First-principles data

1. (10-13)-oriented Zr₂TiN surface in P6₃/mmc: DFT-r2SCAN surface energy 1.89 J/m2
2. KAl(SO₄)₂ (potassium aluminum sulfate) in P-3m1, (10-11) surface plane: DFT-r2SCAN (remark: perhaps lowered by a distortion) surface energy 0.43 J/m2
3. (11-20)-oriented Y₆FeBi₂ surface in P-62m: DFT-r2SCAN surface energy 0.88 J/m2
4. (100)-oriented orthorhombic germanium selenide surface: r2SCAN+D4 surface energy 0.22 J/m2
5. HfFeAl in Cmcm, (111) surface: DFT-r2SCAN surface energy 2.29 J/m2
6. (10-14)-oriented Li₃YNi₈ surface in R3m: DFT-r2SCAN surface energy 1.70 J/m2
7. (201)-oriented La₃CuSn₂ surface in Pnma: DFT-PBEsol surface energy 0.92 J/m2
8. (012)-oriented LaGaTe₂ surface in P2₁/m: r2SCAN+rVV10 surface energy 0.59 J/m2
9. (111)-oriented TiMoB₂ surface in Amm2: DFT-r2SCAN surface energy 3.20 J/m2
10. (001)-oriented Mn₄FeGe surface in Cmmm: DFT-r2SCAN surface energy 1.59 J/m2
11. (111)-oriented B19 NbPt surface: DFT-r2SCAN surface energy 2.24 J/m2
12. (101)-oriented Ag₂GaBS₄ surface in I-4: r2SCAN+rVV10 surface energy 0.52 J/m2
13. (30-31)-oriented LaSm₃ surface in P6₃/mmc: DFT-r2SCAN surface energy 0.87 J/m2
14. (001)-oriented As₃TeSe₆ surface in P2₁/m: r2SCAN+rVV10 surface energy 0.21 J/m2
15. NbAs (niobium arsenide) in I4₁md, (001) surface plane: DFT-r2SCAN surface energy 2.12 J/m2
16. (110)-oriented L12 FePd₃ surface in Pm-3m: DFT-r2SCAN surface energy 1.86 J/m2
17. (121)-oriented Ti₂Ga₂Al surface in P4/m: DFT-r2SCAN surface energy 1.59 J/m2
18. NdMg2Ga4 in Immm, (001) surface: DFT-r2SCAN surface energy 0.81 J/m2
19. (331)-oriented LiRh₂Bi surface in Fm-3m: DFT-r2SCAN surface energy 1.06 J/m2
20. (210)-oriented half-Heusler MgCuSb surface: r2SCAN+rVV10 surface energy 1.05 J/m2
21. (001)-oriented Cu₁₆Hg₇OsSi₈Te₂₄S₈ surface in Cm: r2SCAN+rVV10 surface energy 0.45 J/m2
22. (100)-oriented ordered InAs₀.₈₇₅P₀.₁₂₅ surface in F-43m: r2SCAN+rVV10 surface energy 0.89 J/m2
23. (20-1)-oriented AgZnInS₃ surface in Cm: DFT-r2SCAN surface energy 0.48 J/m2
24. (20-1)-oriented Cu₂Ga₂TeSe₃ surface in C2: DFT-r2SCAN surface energy 0.42 J/m2
25. (012)-oriented HfNb₂Mo surface in Immm: DFT-r2SCAN surface energy 2.49 J/m2
26. (210)-oriented Nb₃Mo surface in Fm-3m: DFT-r2SCAN surface energy 2.66 J/m2
27. A15 Nb3Al in Pm-3n, (210) surface: DFT-r2SCAN surface energy 2.17 J/m2
28. (11-2)-oriented Sr₅Sn₂N₆ surface in C2/c: DFT-r2SCAN surface energy 0.72 J/m2
29. (010)-oriented CdZn₂Se₃ surface in Cc: DFT-r2SCAN surface energy 0.39 J/m2
30. (20-21)-oriented CaAl₂Ge₂ surface in P-3m1: DFT-r2SCAN surface energy 0.83 J/m2
31. (201)-oriented Nb₂WB₂ surface in P4/mbm: DFT-r2SCAN surface energy 3.23 J/m2
32. (121)-oriented Ga₃Tc(NO₂)₄(NO₃)₁₆ surface in I-4: r2SCAN+rVV10 (remark: perhaps lowered by a distortion) surface energy 0.25 J/m2